Calculated properties

compound, space group, theory, remark, density of states within about 0.4 eV of the Fermi level [states/eV per atom]
HfNiGe, P21/m, PBEsol, "doubtful: the average over energy may be far from the value at the Fermi level itself, and can even change the other way", 0.372